r2SCAN+rVV10 predicts that NH$_2$ adsorbed on Cl-terminated Ge(111), with one Cl on each top Ge atom (molecular adsorption, coverage 0.80 nm⁻²) (remark: distant slab atoms move, so it may depend on the cell's size) has a shortest bond from adsorbate N to surface Ge of 1.89 Å, a shortest hydrogen bond (N-H···Cl, from the adsorbate's H to the acceptor) of 2.44 Å and a largest change in N-H bond length on adsorption of -0.003 Å.